Calculated properties

Cu6PtRh [P4/mmm], Pd atom occupying a Rh lattice site (Pd(Rh)), 1 of 4 replaced by DFT (PBEsol) → substitution energy -0.59 eV